Computed values

compound & case & functional & remark & ΔE‡ for a neighboring Pd atom hopping into the vacancy [eV] \\
\hline
V_Pd in a-Pd$_{80}$Si$_{20}$ & site average & PBEsol on r2SCAN geometries & not checked against measurements; a learned potential made the glass; sites were chosen for an easy hop of the host's atom & 0.26 \\